According to r2SCAN, 197Au Mössbauer spectroscopy of orthorhombic Y2Ag3Au2 in Cmmm has a quadrupolar splitting for Au of 3.88 mm/s, a main component V_zz of the EFG tensor at Au of 32.1 ×10²¹ V/m² and a η_Q(Au) of 0.96.
According to r2SCAN, monoclinic AuSbO3 in C2/m has a main component V_zz of the EFG tensor at Au of -22.8 ×10²¹ V/m², a η_Q(Au) of 0.14, a magnitude of the Au quadrupole coupling constant of 302 MHz and an Au NQR frequency ν_NQR (highest line) of 151 MHz.
At the HSE06 + SOC level, electrons in Ca5P3F in P63/mcm shows a largest ratio of power factor to scattering time at 300 K of 13 ×10¹⁰ W/(m K² s), a largest ratio of power factor to scattering time at 600 K of 27 ×10¹⁰ W/(m K² s) and a largest ratio of power factor to scattering time at 900 K of 41 ×10¹⁰ W/(m K² s).
At the r2SCAN level, CaAg3Au in I4mm shows a main component V_zz of the EFG tensor at Au of -29.8 ×10²¹ V/m² and a η_Q(Au) of 0.00.
According to HSE06 + SOC, Ge3As2Te6 in R3m has an intrinsic σ/τ along c at 300 K of 8.8 ×10¹⁸ per Ω m s, an intrinsic σ/τ along c at 600 K of 11 ×10¹⁸ per Ω m s and an intrinsic σ/τ along c at 900 K of 13 ×10¹⁸ per Ω m s.
At the r2SCAN+rVV10 level, hexagonal SrMo6Te6 in P-6 shows a main component V_zz of the EFG tensor at Sr of 0.03 ×10²¹ V/m².
According to r2SCAN, Ba4AuSi22 in Ama2 has a main component V_zz of the EFG tensor at Au of -2.73 ×10²¹ V/m², a η_Q(Au) of 0.12, a magnitude of the Au quadrupole coupling constant of 36.1 MHz and an Au NQR frequency ν_NQR (highest line) of 18.1 MHz.
At the r2SCAN with HSE06 band edges level, the H_i defect in triclinic RbZn2(HPO4)(PO4) in P-1 shows an ε(1+/1−) − E_v of 3.58 eV and an E_c − ε(1+/1−) of 2.38 eV.
At the r2SCAN + SOC level, tetragonal FeNi14Sb in P4/mmm shows an orbital magnetic moment of iron with spins along c of 0.057 μB and a Fe orbital moment for magnetization along the a axis of 0.057 μB.
At the HSE06 + SOC level, p-type transport in SrC2-II in C2/c shows a largest ratio of power factor to scattering time at 300 K of 23 ×10¹⁰ W/(m K² s), a largest ratio of power factor to scattering time at 600 K of 32 ×10¹⁰ W/(m K² s) and a largest ratio of power factor to scattering time at 900 K of 32 ×10¹⁰ W/(m K² s).
According to r2SCAN + SOC, trigonal Mg2Ga2S5 in P-3m1 has a 900 K conductivity-to-relaxation-time ratio (undoped) of 9.9e-05 ×10¹⁸ per Ω m s.
At the r2SCAN level, orthorhombic La2FeC4 in Ibam (remark: With all its spins parallel, the crystal lies 82 meV per spin above this order in r2SCAN, which is far less than in the model. So its spins don't follow the model, and none of these values can be relied on) shows a paramagnetic Curie temperature θ_p of -1150 K.
According to r2SCAN+rVV10, CaAgP(10-10) [P-62m] on RuGa2(001) [Fddd] has a dipole-induced potential shift at the interface of -0.94 eV.
According to r2SCAN, the 193Ir Mössbauer spectrum of IrPdZnIn in Pmmm has a quadrupolar splitting for Ir of 1.78 mm/s, a main component V_zz of the EFG tensor at Ir of 11.5 ×10²¹ V/m² and a η_Q(Ir) of 0.18.
At the r2SCAN level, monoclinic Li4AlIrO6 in C2 shows a magnitude of the Ir quadrupole coupling constant of 531 MHz and an Ir NQR frequency ν_NQR (highest line) of 272 MHz.
At the r2SCAN level, orthorhombic Be2PN3 in Cmc2_1 shows a m* (hole polaron) of 1.4 m0.